Calculations on an F atom (bonded to S; F-S 1.60 Å) of intact adsorbed SF4 on pristine α-Al2O3(0001) (coverage 0.73 per nm²) with r2SCAN+rVV10 (remark: partly dissociated, with a bond stretched by over 18%; at best metastable, as a reacted form is lower) yield a height above the adsorbate-free surface's top heavy atom of 3.5 Å.